Simulation summary

Nb<sub>24</sub>Te<sub>7</sub>Br (R3), close pair by r²SCAN → N(E) within ~0.4 eV of E<sub>F</sub> 0.531 states/eV per atom
Y<sub>3</sub>Sn<sub>3</sub>Ge (Cmcm) by GGA-PBEsol → formation energy per atom -0.8 eV/atom
alpha-PbO<sub>2</sub>, S<sub>O</sub>, 1 in 16 by r²SCAN+rVV10 → energy of substitution 2.5 eV
Pd<sub>4</sub>AuSn(110) (C2/m), 14.2 Å film by HSE → N(E) within ~0.2 eV of E<sub>F</sub> 0.316 states/eV per atom
PtBi2 (Pnnm), (010) surface, 10.2 Å film by GGA-PBEsol → N(E) within ~0.2 eV of E<sub>F</sub> 0.510 states/eV per atom
CaCo<sub>2</sub>SiGe (I4mm), V<sub>Ca</sub><sup>0</sup>, 25-atom cell, from the pure elements by GGA-PBEsol → defect formation energy 3.5 eV
NaCa<sub>3</sub>Bi<sub>2</sub>H (Immm) by LDA → electron effective mass m* 0.55 m_0
TiAu<sub>9</sub> (C2/m), Ti<sub>Au</sub><sup>0</sup> (site 2 of 5), 30-atom cell, Au-rich by OFR2 (remark: doubtful: it includes the strain energy of another functional's geometry) → defect formation energy 0.0 eV
CaHgBr<sub>2</sub>(11-20) (R-3m), 6.2 Å film by GGA-PBEsol → surface energy per unit area 0.2 J m⁻²
MgZrRhIn (F-43m) by LDA+SOC → atomic volume 17 Å³ per atom
CeAl2Ge2 (P-3m1) by GGA-PBEsol → degree of spin polarisation around E<sub>F</sub> 67.61 %, largest atomic spin magnetic moment 0.750 Bohr magnetons
Mg<sub>2</sub>Pd<sub>3</sub>Cu<sub>3</sub> (Pmmm), Zn<sub>Cu</sub> (next to 4 Cu, 4 Mg and 4 Pd), 1 in 12 by r²SCAN+SOC → N(E) within ~0.4 eV of E<sub>F</sub> 0.229 states/eV per atom